First-principles data

half-Heusler CoNbSb; r²SCAN; formation energy: -0.20 eV per atom
ordered KBr0.2I0.8 in I4/mmm; PET-MAD-S 1.6 (machine-learned potential); formation energy: -1.89 eV per atom
Zr3Ni in P4/mmm; HSE; formation energy: -0.15 eV per atom
ZrCd2 in Fddd; HSE; formation energy: 0.10 eV per atom
ZrS2Br2 in C2/m; DFT-LDA (remark: doubtful: it includes the strain energy of another functional's geometry); formation energy: -1.46 eV per atom
MgZr2Ta in Cmmm; GGA-PBEsol; formation energy: 0.06 eV per atom
CdHg2Cu2Te5 in R3m; GGA-PBEsol; formation energy: -0.07 eV per atom
La3AlO in Pm-3m; DFT-LDA; formation energy: -1.49 eV per atom
PtIn2 in I4/mcm; SevenNet-0 (machine-learned potential); formation energy: -0.42 eV per atom
CsMgAs in P4/nmm; r²SCAN; formation energy: -0.84 eV per atom
CaZn3Se3Te in R3m; AM05 (remark: doubtful: it includes the strain energy of another functional's geometry); formation energy: -0.79 eV per atom
MgRuGa in I4mm; GGA-PBEsol; formation energy: -0.22 eV per atom
hafnium disilicide in P6222; GGA-PBEsol; formation energy: -0.60 eV per atom
Ge3Al5 in Cmmm; GGA-PBEsol; formation energy: 0.09 eV per atom
cesium iodate in R3m; RPA@r²SCAN; formation energy: -1.09 eV per atom; vs lab value: CsIO3 (phase not stated): formation enthalpy -526.3 kJ/mol, or -1.091 eV/atom (298 K)
La2SSeH2 in P-3m1; r²SCAN; formation energy: -1.81 eV per atom
Ca4TaNbP6 in C2; HSE (remark: doubtful: it includes the strain energy of another functional's geometry); formation energy: -0.92 eV per atom
Ca2Rh2Ag in Immm; r²SCAN; formation energy: -0.32 eV per atom
MoP in Fm-3m; r²SCAN; formation energy: 0.01 eV per atom
InGa2BSb4 in R3m; DFT-LDA; formation energy: 0.16 eV per atom
SrY2O4 in Pnma; r²SCAN+D3(BJ)-ATM (remark: doubtful: it includes the strain energy of another functional's geometry); formation energy: -3.69 eV per atom
Sn3SiS4Te4 in P1; r²SCAN+D3(BJ); formation energy: -0.33 eV per atom
BAl3N3Sb in P3m1; RPA@r²SCAN; formation energy: -0.72 eV per atom
CaInGe in C2/m; r²SCAN+D3(BJ) (remark: doubtful: it includes the strain energy of another functional's geometry); formation energy: -0.55 eV per atom
Ta4NbV2 in Cmmm; GGA-PBEsol; formation energy: 0.03 eV per atom
BeHgMgSe3 in Imm2; PET-OMat-S (machine-learned potential); formation energy: -0.67 eV per atom
LaScRhSi2 in I-4m2; LAK (remark: doubtful: it includes the strain energy of another functional's geometry); formation energy: -0.91 eV per atom
BaPdO3 in P63/mmc; MACE-MPA-0 (machine-learned potential); formation energy: -1.54 eV per atom
YHfNO2 in I212121; WC (remark: doubtful: it includes the strain energy of another functional's geometry); formation energy: -3.08 eV per atom
Ir2CuSn in Fm-3m; GGA-PBEsol; formation energy: 0.00 eV per atom
Na2LiTaS4 in P-42m; optB86b-vdW; formation energy: -1.19 eV per atom
Ag2CaSrCl6 in R3; HSE (remark: doubtful: it includes the strain energy of another functional's geometry); formation energy: -1.80 eV per atom